Simulation summary

MACE-MPA-0 (machine-learned potential) gives ZnPtAs2 (space group R3m) a single-crystal elastic constant C11 of 74.49 GPa, a single-crystal elastic constant C12 of 64.78 GPa, a single-crystal elastic constant C13 of 48.31 GPa, a single-crystal elastic constant C33 of 78.97 GPa and a single-crystal elastic constant C44 of -4.26 GPa.
Measurements on SrZrO3 (Pm-3m) find a = 4.154 Å (cubic perovskite) and a density of 5.48 g/cm³ (cubic, theoretical density). PBE gives cubic perovskite strontium zirconate a lattice parameter along the a axis of 4.165 Å, a crystal density of 5.214 g/cm³, an average distance from each atom to its closest neighbor of 2.255 Å, a shortest Sr–X distance (X in the first shell) of 2.945 Å and a distance from Sr to its farthest first-shell neighbor of 2.945 Å.